compound & case & functional & d$_{min}$(F–Rh), adsorbate F to surface Rh [Å] \\
\hline
atomic F coadsorbed with 4.0 preadsorbed I atoms per nm² on Rh(111) & in-plane cell area 1.01 nm² & rev-vdW-DF2 & 1.98 \\